DFT results

Formula, Symmetry, Method, "Energy of mixing ΔE_mix (reference states: CdS and HgS, both in space group P63mc) [meV per atom]"
Cd2HgS3, "Cmc21, no. 36", Stillinger-Weber (force field), 0.027